Simulation summary

* Rb2CdF4 (I4/mmm), (001) surface, 20.7 Å film: sX-LDA computed bandgap energy 6.02 eV
* Bi4MgO8 (P-1, No. 2): HLE17 computed E_gap (HOMO-LUMO) 1.046 eV
* Mg2Cd4SSe5 (Pm), neutral Se vacancy (site 3 of 5), 48-atom cell, from the pure elements: PET-MAD-S 1.6 (machine-learned potential) ΔEf 3.17 eV
* InCu4Ag (F-43m, No. 216), neutral Cu vacancy, 24-atom cell, from the pure elements: PET-OMat-S (machine-learned potential) ΔEf 0.73 eV
* (100) Bi2SnAu surface (Pmmn, No. 59), 5.9 Å film: DFT-r2SCAN mean NN distance 2.849 Å, height difference between the highest and lowest nuclei in the film 4.997 Å, smallest interatomic separation 2.736 Å
* WIr2Al (P4/mmm), (110) surface, 8.0 Å film: SCAN+rVV10 density of electronic states g(E) within roughly 0.2 eV on either side of the Fermi level 0.634 states/eV per atom
* In2Y6N (Fm-3m, No. 225), substitutional Ge impurity at the In site, 1 in 8: vdW-DF-cx density of electronic states g(E) within roughly 0.4 eV on either side of the Fermi level 0.766 states/eV per atom
* Al2Se5 (C2/m, No. 12): HSE06+D3 (remark: doubtful) hole effective mass mh* harmonically averaged over directions 0.843 mₑ